Calculated properties

| crystal | symmetry | functional | result |
|---|---|---|---|
| ZrBi₂CaO₆ | R3, rhombohedral | HSE06 | high-frequency dielectric constant 4.79; n 2.19; optical anisotropy Δn 0.059; reflectivity below the band gap 0.139; electronic polarizability volume 20.1 Å³ per formula unit |
| CeKGeSe₄ | P2₁, monoclinic | HSE06 | high-frequency dielectric constant 5.26; n 2.29; optical anisotropy Δn 0.323; reflectivity below the band gap 0.154; electronic polarizability volume 28.6 Å³ per formula unit |
| Sc₂Rb₃Cl₉ | R3̄c, rhombohedral | r2SCAN and r2SCAN+rVV10 | high-frequency dielectric constant 2.90; ionic dielectric constant 4.31; n 1.70; optical anisotropy Δn 0.002; reflectivity below the band gap 0.068; electronic polarizability volume 35.3 Å³ per formula unit |
| C₈H₁₀K₂N₂Zn | C2/c, monoclinic | r2SCAN and r2SCAN+rVV10 | high-frequency dielectric constant 2.44; ionic dielectric constant 1.89; n 1.56; optical anisotropy Δn 0.014; reflectivity below the band gap 0.048; electronic polarizability volume 23.3 Å³ per formula unit |
| Y4O4Se3 | Amm2 | r2SCAN | high-frequency dielectric constant 7.73; ionic dielectric constant 15.6; n 2.78; optical anisotropy Δn 1.416; reflectivity below the band gap 0.222; electronic polarizability volume 32.7 Å³ per formula unit |
| AlNiNd₃S₇ | P6₃, hexagonal | HSE06 | high-frequency dielectric constant 6.34; n 2.52; optical anisotropy Δn 0.021; reflectivity below the band gap 0.186; electronic polarizability volume 40.0 Å³ per formula unit |
| CoNa₆Se₄ | P6₃mc, hexagonal | r2SCAN and HSE06 | high-frequency dielectric constant 4.07; ionic dielectric constant 4.10; n 2.02; optical anisotropy Δn 0.034; reflectivity below the band gap 0.114; electronic polarizability volume 31.9 Å³ per formula unit |
| Ca₅N₂S₂ | C2/m, monoclinic | r2SCAN | high-frequency dielectric constant 5.05; ionic dielectric constant 10.0; n 2.25; optical anisotropy Δn 0.030; reflectivity below the band gap 0.147; electronic polarizability volume 25.5 Å³ per formula unit |